At the r2SCAN meta-GGA level, Cr3Fe [Pm-3n] (remark: doubtful) shows a DOS near EF (about ±0.2 eV) of 1.504 states/eV per atom, a modulus of rigidity (Hill average) of 135.6 GPa, an aggregate Young's modulus Y (VRH) of 351.4 GPa, a single-crystal elastic constant C11 of 520.6 GPa, a single-crystal elastic constant C12 of 169.3 GPa and a single-crystal elastic constant C44 of 114.0 GPa.